Calculations on PbEu(OH)2Br2 (Cm) with DFT (r2SCAN) yield a magnetic moment of 0.88 μB/atom.
Calculations on rhombohedral CaCuZnAl (R3m) with DFT (r2SCAN) yield a L* of 77, an a* coordinate in CIELAB color space of 6, a b* value of 4 and a C* (CIELAB color) of 8.
With r2SCAN shifted to the HSE06 gap, we obtain for α-PbF2 (Pnma) a direct-transition absorption onset at α = 1 × 10⁴ cm⁻¹ of 5.90 eV, a computed offset of the absorption onset above the band gap of 0.33 eV, a direct-transition absorption onset at α = 10 × 10⁴ cm⁻¹ of 5.99 eV, a direct-transition absorption coefficient α(589 nm) of 0.00 per μm and a theoretical maximum power conversion efficiency of a 0.5 μm thick solar cell from direct absorption of 0.0 %.
With DFT (r2SCAN), we obtain for cubic Sr3Co4Sn4 (I-43m) a magnetic polarization J of 0.15 T and a spin polarisation P(EF) of -52 %.
With DFT (r2SCAN), we obtain for hexagonal Ni4AlAs3 (P-6m2) an unscreened Drude plasma energy of 5.49 eV, a smallest eigenvalue of the unscreened plasma frequency tensor of 3.78 eV, a lowest plasmon energy of 19.35 eV, a localized surface plasmon resonance quality factor −ε1/ε2 at 633 nm of 0.29, an absorptance averaged over the solar spectrum in the opaque limit of 37 % and a luminous transmittance of a 10 nm thick film of 28 %.
Calculations on monoclinic Li2Mn(SO4)2·2H2O (P21/c) with hybrid DFT (HSE06) yield a computed smallest direct gap of 6.17 eV.
Calculations on V6ReOs (P4/mmm) with DFT (r2SCAN) yield a ⟨V_Bader⟩(V) of 10.4 Å3, a ⟨V_Bader⟩(Re) of 21.8 Å3 and a ⟨V_Bader⟩(Os) of 22.2 Å3.
With r2SCAN+rVV10 shifted to the HSE06 gap, we obtain for monoclinic CsCoZrSe3 (P21/m) a refractive index at 589 nm in a direction 25° from the a axis of 2.67, an index of refraction for b-polarized light (589 nm) of 3.18 and a refractive index at 589 nm at 51° to the c axis of 3.57.
Calculations on tetragonal ordered ZnTe0.5S0.5 (P-4m2) with DFT (r2SCAN) yield a first-order pressure coefficient of the electronic gap of 27.6 meV/GPa, a computed ∂Eg/∂(ln V) of -1.68 eV, a computed dE_g^dir/d ln V of -1.68 eV and a K of 61.1 GPa.
With r2SCAN+rVV10, we obtain for tetragonal In4As3Te (I-42m) a L* of 62, an a* coordinate in CIELAB color space of -4, a b* value of -8 and a C* (CIELAB color) of 9.
With r2SCAN+rVV10, we obtain for aubertite (CuAl(SO4)2Cl·14H2O) an elastic stiffness C24 of -1.8 GPa, an elastic stiffness C25 of 1.9 GPa, an elastic stiffness C26 of -4.4 GPa, an elastic stiffness C34 of -2.7 GPa, an elastic stiffness C35 of 1.6 GPa and an elastic stiffness C36 of -1.2 GPa.
With DFT (r2SCAN), we obtain for orthorhombic In5Bi (Cmmm) a width of the photon-energy range with hyperbolic dispersion of 0.00 eV and an absorptive part ε2 of the interband dielectric function averaged from 800 to 2500 nm of 80.
With r2SCAN+rVV10, we obtain for MoO2(OH)2·H2O (Pc) a computed smallest direct gap of 3.00 eV.
With DFT (r2SCAN), we obtain for triclinic La8Co3Pt (P1) a N(EF) of 0.74 per eV per atom.
Calculations on monoclinic CaMg3Ir (P21/m) with DFT (r2SCAN) yield a L* of 83, an a* coordinate in CIELAB color space of 3, a b* value of 3 and a C* (CIELAB color) of 4.
With DFT (r2SCAN), we obtain for tetragonal FrIn3 (I-4m2) an energy above the convex hull of 0.0 meV/atom, a calculated density of 6.46 g/cm^3 and a ΔEf with SOC of -0.258 eV/atom.